Calculated properties

| crystal | symmetry | case | functional | remark | result |
|---|---|---|---|---|---|
| NbC | Fm-3m | O trapped at a vacancy of C, O next to 6 Nb, including the vacancy's formation, O taken from O2 gas, removed C referred to the pure element | RPBE on rescaled r²SCAN geometries | not checked against measurements; the defect's cell may have distorted, which slightly raises its energy | solution energy (without zero-point energy) -2.31 eV; solution energy (with zero-point energy from r2SCAN) -2.30 eV |
| TiTaN2 | I41/amd | F trapped at a vacancy of Ta, F next to 6 N and 2 Ta and 1 Ti, one Ti atom moved from its own site to a site of Ta, including the vacancy's formation, F taken from HF with release of H2, removed Ta referred to the pure element | r²SCAN+rVV10 on rescaled r²SCAN geometries | not checked against measurements; the real crystal is probably full of vacancies, unlike this ideal one | solution energy (without zero-point energy) 1.72 eV; solution energy (with zero-point energy from r2SCAN) 1.68 eV |
| Mo3Si (trimolybdenum silicide) | Pm-3n | Ni dopant on a Si site (Ni_Si), rich limits set by the pure elements or spontaneous vacancies, ignoring other compounds | r²SCAN | not checked against measurements | solution energy (Mo-rich, Ni from bulk Ni) -0.09 eV; solution energy (Si-rich, Ni from bulk Ni) 1.24 eV |
| single interstitial Ag atom in a-Ru72B28 | - | relaxed from the largest voids, mean over sites | PBEsol on r²SCAN geometries | not checked against measurements; a learned potential made the glass | solution energy (against bulk Ag) 2.22 eV; solution energy at the easiest hop's saddle (against bulk Ag) 4.31 eV |
| Zr (zirconium) | P6_3/mmc | substitutional Y (Y_Zr) | RPBE on r²SCAN geometries | not checked against measurements | solution energy (against bulk Y) 0.28 eV |
| NbAl3 (niobium trialuminide) | I4/mmm | vanadium dopant on an Al site, the lowest of the inequivalent sites | optB86b-vdW on r²SCAN geometries | not checked against measurements | solution energy (against bulk V and bulk Al) 1.36 eV |
| AlSc | Pm-3m | Ge dopant on a Sc site (Ge_Sc), rich limits set by the pure elements or spontaneous vacancies, ignoring other compounds | RPBE on r²SCAN geometries | not checked against measurements | solution energy (Sc-rich, Ge from bulk Ge) 1.25 eV; solution energy (Al-rich, Ge from bulk Ge) 0.39 eV |
| single interstitial Sb atom in a-W4N | - | relaxed from the largest voids, mean over sites | r²SCAN | not checked against measurements; a learned potential made the glass | solution energy (against bulk Sb) 1.86 eV |
| WN (tungsten mononitride) | Pm-3m | Pd dopant on a W site (Pd_W) | RPBE on r²SCAN geometries | not checked against measurements | solution energy (against bulk Pd and bulk W) 3.20 eV |
| Ta2C (tantalum hemicarbide) | P-3m1 | Re dopant on a Ta site (Re_Ta), rich limits set by the pure elements or spontaneous vacancies, ignoring other compounds | optB86b-vdW on r²SCAN geometries | not checked against measurements | solution energy (Ta-rich, Re from bulk Re) 1.17 eV; solution energy (C-rich, Re from bulk Re) 0.17 eV |
| amorphous CaMgSi2O6 network | - | one H2O molecule, at one cell's lowest site, centred 2.16 Å from the nearest atom of the undisturbed glass, closest contact H to O 1.51 Å | r²SCAN+rVV10 | not checked against measurements; a learned potential made the glass; bonds of the glass change; for the intact gas, which may also react with the glass | solution energy (from the free gas, negative if bound) -1.08 eV; zero-point correction to the solution energy 0.13 eV |
| single interstitial Ti atom in a-W64B20N16 | - | relaxed from the largest voids, mean over sites | PBEsol on r²SCAN geometries | not checked against measurements; a learned potential made the glass; the glass settled further at some sites | solution energy (against bulk Ti) -1.13 eV |
| single interstitial Sb atom in a-Cu50Zr50 | - | relaxed from the largest voids, mean over sites | RPBE on r²SCAN geometries | not checked against measurements; a learned potential made the glass | solution energy (against bulk Sb) -0.57 eV |
| V2AlC (vanadium aluminum carbide) | P6_3/mmc | La dopant on a vanadium site (La_V) | r²SCAN | not checked against measurements | solution energy (against bulk La and bulk V) 5.26 eV |
| an extra Co atom in amorphous SiOₓ with x = 1.5 | - | charge -1, Fermi level at mid-gap, mean over cells' lowest sites | PBEsol on r²SCAN geometries | not checked against measurements; the glass is a bond-switching model | solution energy (against bulk Co) 1.96 eV; solution energy (against a free Co atom) -3.86 eV |
| amorphous La2Hf2O7 network | - | one H2O molecule, at one cell's lowest site, centred 2.39 Å from the nearest atom of the undisturbed glass, closest contact H to O 1.41 Å | r²SCAN on r²SCAN+rVV10 geometries | not checked against measurements; a learned potential made the glass; for the intact gas, which may also react with the glass; a lower site may be missing | solution energy (from the free gas, negative if bound) -0.30 eV |